Q: What does DFT-PBE give for Ge1 O8 Si2 W1 in Pm?
A: The mass per unit volume is 6.624 g cm⁻³, the average nearest-neighbor distance ⟨dNN⟩ is 1.828 Å, the a-axis length is 4.465 Å, the unit cell dimension b is 2.742 Å, the unit-cell parameter c is 9.024 Å and the conventional unit-cell parameter β is 91.40 deg.

Q: What does DFT-PBEsol give for Ga2 In1 P3 in P3m1?
A: The mass per unit volume is 4.408 g cm⁻³, the average nearest-neighbor distance ⟨dNN⟩ is 2.395 Å, the a-axis length is 3.932 Å, the unit-cell parameter c is 19.54 Å and the mean distance between the phosphorus site and the 4 closest atoms is 2.421 Å.

Q: What does DFT-PBE give for Ag3 As1 Se4 in I-42m?
A: The mass per unit volume is 5.510 g cm⁻³, the average nearest-neighbor distance ⟨dNN⟩ is 2.510 Å, the a-axis length is 6.045 Å, the unit-cell parameter c is 11.79 Å and the mean distance between the silver site and the 4 closest atoms is 2.660 Å.

Task: estimate the DFT-PBE result for Co1 Nb4 Si1 in P4/mcc.
Answer: mass per unit volume 7.912 g cm⁻³, average nearest-neighbor distance ⟨dNN⟩ 2.566 Å, a-axis length 6.195 Å, unit-cell parameter c 5.016 Å and mean distance between the cobalt site and the 10 closest atoms 2.577 Å